Calculated properties

Compound, Symmetry, Case, Method, Result
CoZn intermetallic, P4/mmm, "double counting: fixed, bands: r2scan, kelvin: 300", r²SCAN+DMFT at 300 K with a fixed double counting, "percentage of magnetic-ion-derived states at the poorer edge of the DMFT gap Eg, reported as 0 if Eg is zero or set by a wide band 0.00 %"
Ti2CuSn, Pmmn, -, r2SCAN, cell volume per atom 16.7 Å³ per atom
MoRh2Cu intermetallic, P2/m, -, r2SCAN, ρ 11.16 g cm⁻³; energy above the convex hull of competing phases 27 meV/atom; E_coh 5.27 eV atom⁻¹; density of states at the Fermi energy 0.61 per eV per atom
iron manganese silicide (Fe2MnSi), Fm-3m, (331) slab, r2SCAN, specific surface energy 2.50 J/m²
zinc molybdenum oxide (Zn3MoO6), C2, -, r2SCAN, modulus of rigidity 28 GPa; Young's modulus E 79 GPa
NaCl-type magnesium selenide, -, -, DD-RSH-CAM with spin-orbit coupling, "calculated bandgap difference (lowest direct − fundamental, DD-RSH-CAM) 0.99 eV"
Mg2Mn3Ga intermetallic, R-3m, -, r2SCAN, modulus of rigidity 49 GPa; Young's modulus E 116 GPa
beryllium titanium oxide (BeTi11O20), P-1, -, r²SCAN+U, modulus of rigidity 80 GPa; Young's modulus E 207 GPa